Calculated properties

Q: What does r2SCAN give for Hg₃AsI₃ [Pm]?
A: The atomic volume is 37.6 Å³ per atom.